Calculations on a random solid solution of GdAlₓSc₁₋ₓO₃ (x = 0.375) [Pnma] with r2SCAN yield an average sphere-integrated spin moment magnitude per Gd atom of 6.85 μ_B.
With r²SCAN+rVV10 with HSE06 band edges, we obtain for V_Al in AuAlTe₂ [Ibam] a number of unpaired spins in charge state +1 of 0.00, a number of unpaired spins in charge state 0 of 1, a number of unpaired spins in charge state -1 of 0.00, a number of unpaired spins in charge state -2 of 1 and a number of unpaired spins in charge state -3 of 0.00.
With r2SCAN, we obtain for a small hole polaron in Cd₃BeS₄ [P4̄3m] (remark: no self-trapped carrier was found) a self-trapping energy EST of 0.00 eV.
Calculations on a (101̄2)-oriented Ba₃TeS₂ surface [P3̄m1] (Ba₃TeS₂-terminated, with Ba₃TeS₂ beneath, from the bulk band edges) with HSE06 yield an IP of 4.40 eV.
Calculations on a (010)-oriented Na₂Zn(OH)₄ surface [P2₁/c] (H-terminated, with Na, H (out of OH₂), O, OH (out of OH₂) and OH beneath) with r2SCAN yield a theoretical electronic band gap of the surface of 3.81 eV.
With r²SCAN+rVV10 with HSE06 band edges, we obtain for Na_Tm in Na₃Tm₂InSe₆ [C2/m] a zero-phonon line for electron capture in charge state -1 of 1.50 eV.
With r2SCAN, we obtain for a neutral O vacancy in Cu6ZnO8 [Fm-3m] (O-rich) a formation energy of 2.01 eV.
With HSE06, we obtain for Mg_In in AgCuInGaTe₄ [I4̄] an ε(0/−1) − Ev of 0.03 eV and an Ec − ε(0/−1) of 1.08 eV.
Calculations on V_N⁰ in Sc₅Hf₃N₈ [R3̄m] (N-rich growth conditions, 6c site at fractional coordinates (0, 0, 0.25)) with r2SCAN yield an energy of formation with atoms fixed at their unrelaxed positions of 4.76 eV and a change in total magnetic moment of 0.0 μ_B.
With r²SCAN+U, we obtain for U₂O₂Cl₅ [Cmmm] a distance to the convex hull of 28 meV atom⁻¹ and a volumetric mass density of 4.70 g/cc.
Calculations on the (001) surface of MoSb2O6 [P-1] (ending in 4 O over 4 Sb) with r2SCAN yield an isotropic part of the surface stress tensor (positive for tension) of -0.2 N/m.
Calculations on a (110)-oriented MgZn₃S₄ surface [I4̄2m] (MgZnS₂-terminated, with Zn₂S₂ beneath, from the bulk band edges) with HSE06 yield an E_vac − E_CBM of 3.08 eV.
With r2SCAN, we obtain for a (100)-oriented Zr₃Pd₄Bi₂Sb₂ surface [I4̄2m] (terminated by 2 Pd, with Zr₃Bi₂Sb₂ beneath, from the bulk band edges) an E_vac − E_CBM of 3.63 eV.
With r²SCAN with HSE06 band edges, we obtain for N_O in PrInO₃ [Pnma] (Wyckoff position 8d at (0.2, 0.56, 0.69)) (remark: further charges may be stable) a number of unpaired spins in charge state +3 of 2, a number of unpaired spins in charge state +2 of 1, a number of unpaired spins in charge state 0 of 1 and a number of unpaired spins in charge state -1 of 0.00.
Calculations on the (10-14) surface of Eu2PI [R-3m] (ending in Eu over PI) with r²SCAN+rVV10 yield a surface energy of 0.59 J/m^2.
Calculations on Ba on Rb's site in Rb2AgAs3Se6 [P21/c] (site 4e at 0.28 0.63 0.61, in the growth that favours it most) with r²SCAN+rVV10 with HSE06 band edges (remark: further charges may be stable) yield a formation energy at the VBM for charge state +1 of -0.38 eV.
With r²SCAN+rVV10, we obtain for BaIrGe [P4/nmm] an area-normalized exfoliation energy of 38.6 meV/Å², an E_exf of 113 meV atom⁻¹, a monolayer DOS at EF of 0.69 per eV per atom, a monolayer work function of 2.70 eV and a M_tot (monolayer) of 0.51 μB per formula unit.
Calculations on Br_S in Cs₂Ba₃Cu₂Sb₂S₁₀ [C2/m] (8j site at (0.17, 0.26, 0.23), most favorable growth conditions for the defect) with r²SCAN+rVV10 with HSE06 band edges (remark: further charges may be stable) yield a midgap formation energy of 0.93 eV.
Calculations on a (112)-oriented tetragonal TaNi₃ surface (TaNi₃-terminated, with TaNi₃ beneath) with r2SCAN yield a surface energy of 2.57 J/m^2.
With r2SCAN, we obtain for the Zn_Ga–Mg_Ga complex in 3C-GaP an ε(−1/−2) − Ev of 0.30 eV.
With HSE06, we obtain for a (100)-oriented TeO₃ surface [Pnna] (terminated by 2 O, with O beneath, from the bulk band edges) an IP of 11.18 eV.
Calculations on a (101̄)-oriented Ca₂ScSbO₆ surface [P2₁/c] (O-terminated, with O and O beneath, from the bulk band edges) with HSE06 yield an IP of 7.44 eV.
With r²SCAN+rVV10, we obtain for a (111)-oriented Y₄As₂TeSe surface [P2/m] (Y₄As₂TeSe-terminated, with Y₄As₂TeSe beneath) an isotropic part of the surface stress tensor (positive for tension) of 1.4 N/m.
With HSE06, we obtain for a (100)-oriented La₃Au₃Bi₄ surface [I4̄3d] (terminated by a half layer of La₂Au₂, with 2 Bi beneath, from the bulk band edges) an E_vac − E_CBM of 3.33 eV.